Computed values

r²SCAN run on NaCl-type HgS finished: density = 9.20 g/cm³, energy above competing phases = 179 meV/atom, cohesive energy = 1.77 eV/atom, states at Fermi level = 0.51 per eV per atom [expt.: HgS (P3121): density 8.09 g/cm³ (vermilion); HgS (phase not stated): cohesive energy 2.04 eV per atom (298 K)]
Ziman's formula (on r2SCAN's electron-phonon coupling, with PBEsol's spin-orbit correction) run on Ga2Ni9W (P4/mmm, #123) finished: rise of the phonon-limited resistivity with temperature at 300 K in r2SCAN, with any correction for spin-orbit coupling = 0.370 % per K